DFT results

We ran DD-r2SCANH with spin-orbit coupling on TlCaCl3 (Cmcm, #63) and found that its Eg^dir − Eg (DD-r2SCANH) is 0.30 eV.
When anti-CdCl2-type Cs2O is calculated with DD-r2SCANH with spin-orbit coupling, the Eg^dir − Eg (DD-r2SCANH) is 0.65 eV.
When AlO(OH) (Cmc21) is calculated with DD-r2SCANH, the Eg^dir − Eg (DD-r2SCANH) is 0.00 eV.
When Tl2Cu2GeS4 (P2/c, #13) is calculated with DD-r2SCANH with spin-orbit coupling, the Eg^dir − Eg (DD-r2SCANH) is 0.24 eV.
When In6WO12 (R-3) is calculated with DD-r2SCANH with spin-orbit coupling, the Eg^dir − Eg (DD-r2SCANH) is 0.00 eV.
We ran DD-r2SCANH with spin-orbit coupling on TlAlF4 (C2/c, #15) and found that its Eg^dir − Eg (DD-r2SCANH) is 0.29 eV.
When Li4OI2 (I4/mmm, #139) is calculated with DD-r2SCANH with spin-orbit coupling, the Eg^dir − Eg (DD-r2SCANH) is 0.27 eV.
When chalcopyrite BeSiN2 is calculated with DD-r2SCANH, the Eg^dir − Eg (DD-r2SCANH) is 0.00 eV.
We ran DD-r2SCANH with spin-orbit coupling on LiTlO2 (I4_1/amd, #141) and found that its Eg^dir − Eg (DD-r2SCANH) is 1.27 eV.
We ran DD-r2SCANH with spin-orbit coupling on Y3O4I (Cmcm, #63) and found that its Eg^dir − Eg (DD-r2SCANH) is 0.16 eV.
When C11H9O10 (R3, #146) is calculated with DD-r2SCANH, the Eg^dir − Eg (DD-r2SCANH) is 0.00 eV.
When Tl2CdCl4 (C2/c) is calculated with DD-r2SCANH with spin-orbit coupling, the Eg^dir − Eg (DD-r2SCANH) is 0.00 eV.